Calculated properties

1. Hg5Se4Te (Immm): PBEsol (remark: doubtful) density of states within about 0.2 eV of the Fermi level 0.496 states/eV per atom
2. SnReS2Se2 (P-3m1, No. 164): HSE06 largest spin moment on one atom 2.374 μB
3. MoLaN3 (P2_1/m, No. 11), +2% equibiaxial strain in (001): r2SCAN mean electron mass 1.33 electron masses
4. copper metasilicate (CuSiO3) (Pmma, No. 51), -1.6% equibiaxial strain in (001): r2SCAN+D3(BJ) (remark: not the ground state; doubtful) mean electron mass 2.22 electron masses